{"compound": "chalcopyrite BCuS2", "system": "(110) facet", "method": "DFT (r2SCAN)", "ionisation energy [eV]": 5.5}
{"compound": "CuMg2InS4", "space_group": "Pmn21", "system": "bands: hse06, direction: fastest, kelvin: 300, field: 100, length: 50", "method": "ensemble Monte Carlo (on r²SCAN's valleys corrected by HSE06)", "electron peak velocity v_peak [10⁷ cm/s]": 1.72, "field E at which electron vd reaches 90% of v_max [kV/cm]": 62, "field E_peak of maximum electron drift velocity [kV/cm]": 88, "(v_peak − vd(2E_peak))/v_peak for electrons [%]": 28, "electron drift velocity under an applied field of 100 kV/cm [10⁷ cm/s]": 1.70, "average carrier energy for electrons under a 100 kV/cm applied field [eV]": 0.289}
{"compound": "monoclinic arsenic triselenide", "space_group": "P21/c", "method": "a photodiode's simulation (drift-diffusion, with HSE06's gap and AMSET on r²SCAN's bands)", "bandwidth (BW) as a photodiode [GHz]": 2.12, "bandwidth × quantum efficiency [GHz]": 2.12, "photodiode saturation current density [A/cm²]": 140.3, "quantum efficiency at a wavelength of 355 nm [%]": 100}
{"compound": "luzonite-type In0.25Ga0.75N", "method": "DFT (r2SCAN)", "G-modulus [GPa]": 92, "Young's modulus (Y) [GPa]": 235}
{"compound": "tetragonal GaIn2Na", "space_group": "P4/mmm", "method": "r²SCAN+rVV10, from the optical spectrum", "Drude plasma frequency [eV]": 8.93}
{"compound": "orthorhombic Cu2GeSeTe2", "space_group": "Imm2", "method": "hybrid DFT (HSE06)", "calculated energy gap [eV]": 0.0}
{"compound": "orthorhombic ordered Ba0.5Ca0.5Dy2O4", "space_group": "Pmc21", "method": "PBE0", "remark": "without LO-TO splitting", "top zone-centre optical mode [cm⁻¹]": 640}
{"compound": "tetragonal Au4In2Na", "space_group": "I4/mmm", "method": "DFT (r2SCAN)", "total magnetic moment per atom [μ_B/atom]": 0.0}
{"compound": "Ti2Nb3Mo4", "space_group": "I4/mmm", "method": "DFT (r2SCAN)", "B0 [GPa]": 192}
{"compound": "Sc3AlO6", "space_group": "R-3", "method": "DFT (r2SCAN)", "lattice thermal conductivity along the a axis at room temperature from the Boltzmann transport equation with r2SCAN [W m-1 K-1]": 18.21, "κph(300 K) parallel to b from the Peierls–Boltzmann equation at the r²SCAN level [W m-1 K-1]": 18.21, "lattice contribution to the c-axis thermal conductivity at room temperature from Boltzmann transport theory at the r2SCAN level [W m-1 K-1]": 16.09, "phonon MFP at 50% of cumulative κL at room temperature from the Boltzmann transport equation with r2SCAN [nm]": 60.2, "average lattice thermal conductivity κL at room temperature without isotope scattering (Boltzmann transport equation, r2SCAN) [W m-1 K-1]": 17.51, "4-phonon to total scattering rate ratio for heat-carrying modes (phonon BTE, r2SCAN, 300 K) [%]": 2.3}
{"compound": "orthorhombic Mo3Ti", "space_group": "Immm", "system": "(112) facet", "method": "DFT (r2SCAN)", "work function Φ [eV]": 4.6}
{"compound": "CoBe", "space_group": "Pm-3m", "method": "DFT (r2SCAN)", "formation energy per atom [eV/atom]": -0.2}
{"compound": "tetragonal ErRh2Si2", "space_group": "I4/mmm", "system": "(105) facet", "method": "DFT (r2SCAN)", "work function Φ [eV]": 4.0}
{"compound": "rhombohedral Ca4GeO6", "space_group": "R-3c", "method": "DFT (r2SCAN)", "B0 [GPa]": 123}
{"compound": "ZnO2", "space_group": "Pa-3", "method": "DFT (r2SCAN)", "G-modulus [GPa]": 72, "Young's modulus (Y) [GPa]": 188}
{"compound": "monoclinic B3O6Sc", "space_group": "C2", "method": "DD-r²SCANH", "calculated energy gap [eV]": 8.6}
{"compound": "monoclinic ordered Zr0.5Ti0.5S3", "space_group": "Pm", "method": "r²SCAN+rVV10, without spin-orbit coupling, over all directions", "effective mass of electrons [mₑ]": 1.00}
{"compound": "Co8Pt3", "space_group": "C2/m", "system": "(31-2) surface", "method": "DFT (r2SCAN)", "surface energy σ [J/m2]": 1.9}
{"compound": "Al2SiTe", "space_group": "I-42d", "method": "derived from AMSET without the carriers' screening of phonons (r²SCAN's bands fitted to HSE06's, with spin-orbit coupling), and from the phonons' Boltzmann equation (r²SCAN)", "figure of merit zT at 600 K and optimal hole doping, with κl scaled from its 300 K value": 0.206}
{"compound": "orthorhombic Al3Zr2", "space_group": "Fdd2", "system": "(331) facet", "method": "DFT (r2SCAN)", "surface energy σ [J/m2]": 1.9}
{"compound": "tetragonal C4Nb4Ti", "space_group": "I4/m", "method": "DFT (r2SCAN)", "calculated energy gap [eV]": 0.0}
{"compound": "rhombohedral O6Rb2TeTi", "space_group": "R3", "method": "hybrid DFT (HSE06)", "calculated energy gap [eV]": 4.0}
{"compound": "monoclinic O5SrTi2", "space_group": "C2", "method": "DFT (r2SCAN)", "lattice thermal conductivity along the a axis at room temperature from the Boltzmann transport equation with r2SCAN [W m-1 K-1]": 1.54, "κph(300 K) parallel to b from the Peierls–Boltzmann equation at the r²SCAN level [W m-1 K-1]": 2.55, "lattice contribution to the c-axis thermal conductivity at room temperature from Boltzmann transport theory at the r2SCAN level [W m-1 K-1]": 1.72, "phonon MFP at 50% of cumulative κL at room temperature from the Boltzmann transport equation with r2SCAN [nm]": 1.8, "average lattice thermal conductivity κL at room temperature without isotope scattering (Boltzmann transport equation, r2SCAN) [W m-1 K-1]": 1.93, "4-phonon to total scattering rate ratio for heat-carrying modes (phonon BTE, r2SCAN, 300 K) [%]": 16.6}
{"compound": "cubic ClCu6O8Y", "space_group": "Fm-3m", "method": "DFT (r2SCAN)", "formation energy per atom [eV/atom]": -1.3}